First-principles data

## BeNa6S4 [No. 186], temp. 300 K
DFT (r2SCAN) results
median mean free path (MFP) of heat-conducting phonons: 19 nm
median heat-carrier speed: 3.0 km/s
thermal-conductivity-weighted median phonon lifetime: 5.6 ps